Calculations on tetragonal (P42/nmc) ZrO2 with N on 1.56% of the anion sites and H on 1.56% of the anion sites (stress-free, Zr32O62NH cell) with r²SCAN+rVV10 yield a CN_eff(N) of 3.7 and a mean bond distance of N to its bonded neighbours of 2.136 Å.